Computed values

- amorphous InGaZnO4: HSE (remark: a learned potential made the glass) share of the lowest empty state on In 23 %, share of the lowest empty state on Ga 12 %, share of the lowest empty state on Zn 15 %, share of the lowest empty state on O 51 %
- amorphous In_2Al_1O_x: HSE (remark: a learned potential made the glass; not checked against measurements) share of the lowest empty state on In 40 %, share of the lowest empty state on Al 6 %, share of the lowest empty state on O 54 %
- amorphous In_5Ga_1Zn_3O_x: HSE (remark: a learned potential made the glass) share of the lowest empty state on In 32 %, share of the lowest empty state on Ga 4 %, share of the lowest empty state on Zn 13 %, share of the lowest empty state on O 51 %
- amorphous In_1Ga_5O_x: HSE (remark: a learned potential made the glass) share of the lowest empty state on In 14 %, share of the lowest empty state on Ga 33 %, share of the lowest empty state on O 53 %